First-principles data

We ran PBEsol on HSE06 geometries on Si on In's site next to Zn on In's site in bixbyite In2O3 (space group Ia-3) (charge +1, spin 1/2, on the In site with 6 O at a mean 2.19 Å and the In site with 6 O at a mean 2.19 Å, about C1 symmetry, nucleus: In with 6 O at 2.12 to 2.33 Å, 2.12 Å from the atom with the most spin) (remark: a lower, rearranged state exists) and found that its quadrupole coupling eQVzz/h of ¹¹⁵In is -91.6 MHz and its net spin on the atom (in its Voronoi cell) is -0.006 electrons.